Simulation summary

| formula | space group | case | functional | remark | result |
|---|---|---|---|---|---|
| TiCuAg2S4 | I-42m, No. 121 | neutral titanium vacancy, 40-atom host supercell | r²SCAN | doubtful: the average over energy may be far from the value at the Fermi level itself, and can even change the other way | density of states within about 0.4 eV of the Fermi level 0.586 states/eV per atom |
| TiZr4HfN6 | P3m1, No. 156 | - | r²SCAN | - | density of states within about 0.4 eV of the Fermi level 0.334 states/eV per atom |
| Sn2Si9C | P3m1, No. 156 | substitutional cobalt impurity at the silicon site (site 6 of 9), site fraction 1/27 | r²SCAN | - | density of states within about 0.4 eV of the Fermi level 0.194 states/eV per atom |
| BiPd9Hf2 | P4/mmm, No. 123 | neutral palladium vacancy (site 4 of 4), 24-atom host supercell | optB86b-vdW | - | density of states within about 0.4 eV of the Fermi level 0.349 states/eV per atom |
| Th3P4-type La3Te4 | - | neutral tellurium vacancy, 28-atom host supercell | r²SCAN | - | density of states within about 0.4 eV of the Fermi level 0.784 states/eV per atom |
| Mo10WTi3Ta2 | Pmmm, No. 47 | - | r²SCAN | - | density of states within about 0.4 eV of the Fermi level 0.813 states/eV per atom; energy of mixing from TaW2Mo5 and TaTi2Mo5 in the P42/mmc structure -26.63 meV/atom |
| NbPbO3 | Pm-3m, No. 221 | - | LDA | - | density of states within about 0.4 eV of the Fermi level 0.366 states/eV per atom |
| ZnGaSnSb3 | Imm2 | - | HSEsol | - | density of states within about 0.4 eV of the Fermi level 0.034 states/eV per atom |
| ordered Sr0.25Ca0.75Zn2 | P3m1, No. 156 | neutral zinc vacancy (site 1 of 4), 36-atom host supercell | AM05 | - | density of states within about 0.4 eV of the Fermi level 0.511 states/eV per atom |
| AlMoTi2C2 | P63mc, No. 186 | neutral aluminum-on-titanium antisite defect (3-fold site), 48-atom host supercell | N12 | - | density of states within about 0.4 eV of the Fermi level 0.363 states/eV per atom |
| Pd12VY3 | P4/mmm, No. 123 | neutral boron at an interstitial site, 32-atom host supercell | N12 | - | density of states within about 0.4 eV of the Fermi level 0.392 states/eV per atom; spin polarisation near the Fermi level 41.40 %; net spin moment of the cell 1.599 μB; largest spin moment on one atom 0.935 μB |
| V2TaTiGe2 | P4mm, No. 99 | substitutional scandium impurity at the tantalum site, site fraction 1/4 | r2SCAN+SOC | - | density of states within about 0.4 eV of the Fermi level 0.475 states/eV per atom |
| B2 PdAl | Pm-3m | Li substituting for Al, 1 in 16 | HSE06 | - | density of states within about 0.4 eV of the Fermi level 0.264 states/eV per atom |
| A15 PtTi3 | - | substitutional molybdenum impurity at the platinum site, site fraction 1/8 | HSE06 | - | density of states within about 0.4 eV of the Fermi level 0.899 states/eV per atom |
| CrTiSr2O6 | Fm-3m, No. 225 | neutral oxygen vacancy, 40-atom host supercell | HSE06 | doubtful: the run may have ended in a false, metastable or unconverged electronic or spin state | density of states within about 0.4 eV of the Fermi level 0.084 states/eV per atom; spin polarisation near the Fermi level 100 %; largest spin moment on one atom 2.288 μB |
| CaCdCu4O6 | Pmm2 | - | GGA-PBEsol | - | density of states within about 0.4 eV of the Fermi level 0.290 states/eV per atom; energy of mixing from CaCu2O3 and CdCu2O3 in the Pmmn structure 1.644 meV/atom |
| Nb3Mn7FeIn | P3m1 | - | HISS | - | density of states within about 0.4 eV of the Fermi level 0.450 states/eV per atom |
| InAu2 | I4/mmm, No. 139 | substitutional nickel impurity at the gold site, site fraction 1/18 | optPBE-vdW | - | density of states within about 0.4 eV of the Fermi level 0.369 states/eV per atom |
| In2Cu4TiSc | P4/mmm, No. 123 | - | r²SCAN | - | density of states within about 0.4 eV of the Fermi level 0.582 states/eV per atom |
| YPt2Ge | Pnma | - | r2SCAN-L | - | density of states within about 0.4 eV of the Fermi level 0.356 states/eV per atom |
| Ni2In3 | P-3m1 | - | optB88-vdW | - | density of states within about 0.4 eV of the Fermi level 0.351 states/eV per atom |
| InLa8Mg2 | C2/m, No. 12 | - | GGA-PBEsol | - | density of states within about 0.4 eV of the Fermi level 1.173 states/eV per atom |
| Ti2VMoC4 | R3m | - | r2SCAN+rVV10 | - | density of states within about 0.4 eV of the Fermi level 0.411 states/eV per atom |
| Sn4GaAu5 | P1, No. 1 | neutral gold vacancy (site 4 of 5), 30-atom host supercell | HSE06 | - | density of states within about 0.4 eV of the Fermi level 0.345 states/eV per atom |